Simulation summary

We ran PBEsol on randomly placed Hf atoms on Al sites in NiAl (Pm-3m) (2.8 per 100 lattice sites, or 6% of the Al sites) and found that its typical Hf–Hf nearest-neighbor distance is 4.51 Å, its typical nearest-neighbor distance from Hf to Al is 2.89 Å, its typical nearest-neighbor distance from Hf to Ni is 2.54 Å, its typical Al–Al nearest-neighbor distance is 2.84 Å, its typical nearest-neighbor distance from Al to Ni is 2.47 Å and its typical Ni–Ni nearest-neighbor distance is 2.82 Å.

When a Zn atom (bonded to 3 O; to 4 O without the defect; 3.53 Å from the defect) at interstitial H (charge -1; as H on metal; nearest metals Zn at 1.6 Å, Zn at 1.7 Å, Zn at 2.8 Å, Zn at 3.1 Å and Zn at 3.2 Å) in a-In-Zn-O (cation ratio In:Zn = 1:3) is calculated with HSE06 on r2SCAN geometries (remark: such values missed their lab check; a learned potential made the glass; usually not the lowest form at this charge; includes a lasting rearrangement of the glass), the ⁶⁷Zn NMR quadrupolar coupling parameter C_Q is 56.2 MHz.

When an O atom (bonded to Mo, and to C of the surface) of intact adsorbed MoO2Cl2 on symmetrically dimerized bare diamond(100)(2×1) surface (0.99 nm⁻² coverage) is calculated with HSE06 ΔSCF on r2SCAN+rVV10 geometries (remark: its lab check passed, but had no case like this; partly dissociated, with a bond stretched by over 18%), the O 1s core ionization energy (relative to the vacuum level of the surface with no adsorbate, calibrated using one experimental peak) is 536.97 eV.

We ran RPBE//rev-vdW-DF2 on the reaction Ni(CH2CHCH2)(Cp)* + H* → Ni(CH2CHCH2)* + CpH* on Ni/Si-terminated NiSi(111) precovered with 2.6 H per nm² (1.16 nm² cell) (remark: the layer rearranges into a higher form than its reference, and a lower one may exist; the clean surface's value is doubtful; the clean surface was searched harder than the layer; DFT didn't follow the whole path; it binds differently on the clean surface) and found that its transition-state energy relative to that on the clean surface, both referenced to the gas phase is 0.37 eV.